{"formula": "cubic SiC", "sg": "No. 216", "case": "C-site S in the core of the 90° C-core Shockley partial, Burgers vector 1/6⟨112⟩, line along ⟨110⟩, glide plane (111), core structure: glide set, with the double-period reconstruction, one defect per 12.3 Å of line", "xc": "dielectric-dependent r²SCAN hybrid on r²SCAN geometries", "remark": "the same calculation in r2SCAN missed its lab check in Si", "segregation energy to the dislocation for charge state +2, sign chosen so that positive means attraction [eV]": 0.92}
{"formula": "cubic Pt", "sg": "No. 225", "case": "In solute substituting for Pt at the edge dislocation with Burgers vector 1/2⟨110⟩, Burgers vector 1/2⟨110⟩, line along ⟨112⟩, glide plane (111), one defect per 9.6 Å of line", "xc": "PBEsol", "remark": "the same calculation in r2SCAN missed its lab check in other metals", "defect–dislocation binding energy, positive for attraction [eV]": 0.50}
{"formula": "cubic GaAs", "sg": "No. 216", "case": "zinc on the gallium sublattice at the Ga core of an undissociated 60° perfect dislocation, Burgers vector 1/2⟨110⟩, line along ⟨110⟩, glide plane (111), core structure: glide set, with a 5/7 ring and a single period, one defect per 16.0 Å of line", "xc": "r²SCAN", "remark": "this method missed its lab check in Si; includes the potential of a charged line, which depends on the cell", "dislocation binding energy for a Fermi level 0.16 eV above the valence band maximum, positive if attractive [eV]": 0.32, "dislocation binding energy for a Fermi level 0.72 eV above the valence band maximum, positive if attractive [eV]": 0.32}
{"formula": "hexagonal GaN", "sg": "No. 186", "case": "substitutional Sc on the Ga site at a pure-edge threading dislocation (b = a), Burgers vector 1/3⟨11-20⟩, line along [0001], glide plane (1-100), core structure: 8 ring, one defect per 10.4 Å of line", "xc": "HSE06 on r²SCAN geometries", "remark": "the same calculation in r2SCAN missed its lab check in Si; the clean core has a lower form, which was corrected for; the core shifts or is rebuilt, so it depends on the defects' spacing", "segregation energy to the dislocation for charge state 0, sign chosen so that positive means attraction [eV]": 1.71}
{"formula": "cubic Si", "sg": "No. 227", "case": "Ti_i at the undissociated 60° dislocation core, Burgers vector 1/2⟨110⟩, line along ⟨110⟩, glide plane (111), core structure: glide set, with a 5/7 ring and its core atoms paired along the line, one defect per 15.4 Å of line", "xc": "HSE06 on r²SCAN geometries", "remark": "the same calculation in r2SCAN missed its lab check", "segregation energy to the dislocation for charge state +1, sign chosen so that positive means attraction [eV]": 0.29}
{"formula": "Ge", "sg": "Fd-3m", "case": "Si on Ge's site at the perfect screw dislocation, Burgers vector 1/2⟨110⟩, line along ⟨110⟩, core structure: glide set, reconstructed with a double period, one defect per 16.1 Å of line", "xc": "dielectric-dependent r²SCAN hybrid on r²SCAN geometries", "remark": "the same calculation in r2SCAN missed its lab check in Si; only the best place tried, as it's hardly bound or is repelled; an electronic state is unsure", "segregation energy to the dislocation for charge state 0, sign chosen so that positive means attraction [eV]": 0.02}
{"formula": "cubic Au", "sg": "No. 225", "case": "molybdenum replacing gold at the 60-degree (1/2)⟨110⟩ dislocation, Burgers vector 1/2⟨110⟩, line along ⟨110⟩, glide plane (111), one defect per 8.7 Å of line", "xc": "PBEsol", "remark": "the same calculation in r2SCAN missed its lab check in other metals; only the best place tried, as it's hardly bound or is repelled", "defect–dislocation binding energy, positive for attraction [eV]": -0.05}
{"formula": "InP", "sg": "F-43m", "case": "interstitial Be at the In core of the 90° Shockley partial, Burgers vector 1/6⟨112⟩, line along ⟨110⟩, glide plane (111), core structure: glide set, with the double-period reconstruction, one defect per 16.7 Å of line", "xc": "HSE06 on r²SCAN geometries", "remark": "the same calculation in r2SCAN missed its lab check in Si; the clean core has a lower form, which was corrected for; the core shifts or is rebuilt, so it depends on the defects' spacing; includes the potential of a charged line, which depends on the cell", "segregation energy to the dislocation for charge state +2, sign chosen so that positive means attraction [eV]": 1.55}
{"formula": "cubic GaSb", "sg": "No. 216", "case": "Zn substituting for Ga at the Sb core of a 90° Shockley partial, Burgers vector 1/6⟨112⟩, line along ⟨110⟩, glide plane (111), core structure: glide set, with the double-period reconstruction, one defect per 17.3 Å of line", "xc": "r²SCAN", "remark": "this method missed its lab check in Si; includes the potential of a charged line, which depends on the cell", "dislocation binding energy for a Fermi level 0.07 eV above the valence band maximum, positive if attractive [eV]": 0.40, "dislocation binding energy for a Fermi level 0.35 eV above the valence band maximum, positive if attractive [eV]": 0.40}
{"formula": "W", "sg": "Im-3m", "case": "Re on W's site at the 1/2⟨111⟩ edge dislocation, Burgers vector 1/2⟨111⟩, line along ⟨112⟩, glide plane (110), one defect per 7.7 Å of line", "xc": "RPBE on PBEsol geometries", "remark": "the same calculation in r2SCAN missed its lab check", "defect–dislocation binding energy, positive for attraction [eV]": 0.52}
{"formula": "BN", "sg": "F-43m", "case": "N vacancy at the perfect screw dislocation, Burgers vector 1/2⟨110⟩, line along ⟨110⟩, lowest core structure found, one defect per 10.2 Å of line", "xc": "HSE06 on r²SCAN geometries", "remark": "the same calculation in r2SCAN missed its lab check in Si", "segregation energy to the dislocation for charge state +1, sign chosen so that positive means attraction [eV]": 2.08}
{"formula": "cubic C", "sg": "No. 227", "case": "helium interstitial at the 30° Shockley partial, Burgers vector 1/6⟨112⟩, line along ⟨110⟩, glide plane (111), core structure: glide set, with its core atoms paired along the line, one defect per 10.1 Å of line", "xc": "r²SCAN", "remark": "this method missed its lab check in Si", "dislocation binding energy for a Fermi level 0.07 eV above the valence band maximum, positive if attractive [eV]": 3.46, "dislocation binding energy for a Fermi level 4.16 eV above the valence band maximum, positive if attractive [eV]": 3.46}